Computed values

With r2SCAN, we obtain for cementite-type Co3C a mass per unit volume of 8.69 g/cm³, an energy above the convex hull of competing phases of 234 meV/atom, an E_coh of 5.21 eV atom⁻¹ and a density of states at the Fermi level of 0.82 per eV per atom. As measured, it has a density of 8.098 g/cm³ (X-ray).
Calculations on trigonal Te with r²SCAN+rVV10 yield a mass per unit volume of 6.19 g/cm³, an energy above the convex hull of competing phases of -2 meV/atom and an E_coh of 2.51 eV atom⁻¹. When Te (P3121) is measured, the density is 6.25 g/cm³ (metallic, 293 K) and the cohesive energy is 197 kJ/mol (heat of atomisation).
With r²SCAN+rVV10, we obtain for K2Rb2OI2 in I4/mmm a mass per unit volume of 3.43 g/cm³, an energy above the convex hull of competing phases of -10 meV/atom and an E_coh of 2.85 eV atom⁻¹.
Calculations on Ag2HfTeO6 in R3 with r2SCAN yield a mass per unit volume of 7.37 g/cm³, an energy above the convex hull of competing phases of 42 meV/atom and an E_coh of 4.72 eV atom⁻¹.
With r²SCAN+rVV10, we obtain for VAgRb2Se4 in Fddd a mass per unit volume of 4.45 g/cm³, an energy above the convex hull of competing phases of -27 meV/atom and an E_coh of 3.58 eV atom⁻¹.
Calculations on V5GaC2 in Amm2 with r2SCAN yield a mass per unit volume of 6.13 g/cm³, an energy above the convex hull of competing phases of 90 meV/atom, an E_coh of 5.62 eV atom⁻¹ and a density of states at the Fermi level of 0.61 per eV per atom.
Calculations on Sn3AuHf5 in P63/mcm (non-spin-polarized) with r2SCAN yield a mass per unit volume of 12.68 g/cm³, an E_coh of 5.49 eV atom⁻¹ and a density of states at the Fermi level of 0.759 per eV per atom.
With r2SCAN, we obtain for GaZr3O in Cmcm a mass per unit volume of 7.04 g/cm³, an energy above the convex hull of competing phases of -2 meV/atom, an E_coh of 6.05 eV atom⁻¹ and a density of states at the Fermi level of 0.47 per eV per atom.
With r2SCAN, we obtain for BaMgF4 in C2/c a mass per unit volume of 4.23 g/cm³, an energy above the convex hull of competing phases of 74 meV/atom and an E_coh of 5.16 eV atom⁻¹. Experimentally, BaMgF4 (orthorhombic, Cmc21) has a density of 4.539 g/cm³ (293 K, X-ray density).
Calculations on ZnNi2O5 in C2/m with r2SCAN yield a mass per unit volume of 5.14 g/cm³, an energy above the convex hull of competing phases of 140 meV/atom, an E_coh of 4.10 eV atom⁻¹ and a density of states at the Fermi level of 0.12 per eV per atom.
Calculations on Sn5GaCo3 in C2/m with r2SCAN yield a mass per unit volume of 7.53 g/cm³, an energy above the convex hull of competing phases of 123 meV/atom, an E_coh of 3.62 eV atom⁻¹ and a density of states at the Fermi level of 0.23 per eV per atom.
With r²SCAN+D4, we obtain for C2H6Te2 in C2/c a mass per unit volume of 3.34 g/cm³ and an energy above the convex hull of competing phases of 136 meV/atom.
Calculations on Cd2CaO3 in Imm2 with r²SCAN+rVV10 yield a mass per unit volume of 5.25 g/cm³, an energy above the convex hull of competing phases of 175 meV/atom and an E_coh of 4.05 eV atom⁻¹.
Calculations on PbCa in P4/mmm with r²SCAN+rVV10 yield a mass per unit volume of 7.11 g/cm³, an energy above the convex hull of competing phases of -49 meV/atom, an E_coh of 3.32 eV atom⁻¹ and a density of states at the Fermi level of 0.32 per eV per atom.
With r2SCAN, we obtain for Ba3SrSn2O6 in P-3m1 a mass per unit volume of 5.75 g/cm³, an energy above the convex hull of competing phases of 14 meV/atom and an E_coh of 5.09 eV atom⁻¹.
Calculations on Ag2Ga2Te3Se in C2 with r²SCAN+rVV10 yield a mass per unit volume of 5.92 g/cm³, an energy above the convex hull of competing phases of 9 meV/atom and an E_coh of 3.17 eV atom⁻¹.